DFT results

Formula  System  Theory  Remark  Binding energy offset of the zinc 2p3/2 photoemission peak from the substrate's own peak [eV]
hydroxylated (0001) surface of wurtzite ZnO with 5.6 bridging OH groups per nm²  surface Zn atom (bonded to 3 O, and to O of the adsorbate; 1.4 Å below the adsorbate-free surface's top heavy atom) beside the adsorbed product of the step O-SnMe(NMe2)2* + H2O → O-SnMe(NMe2)(OH)* + HNMe2 (earlier: SnMe(NMe2)3 binds at O-H and loses NMe2 as HNMe2), coverage 0.92 × 10¹⁴ cm⁻²  PBEsol ΔSCF on r2SCAN+rVV10 geometries  its lab check passed, but had no case like this; the slab has an unscreened polarization field; the slab's own field lowers the top's lines by roughly 0.2 eV against the substrate's; the product may have lower forms  0.05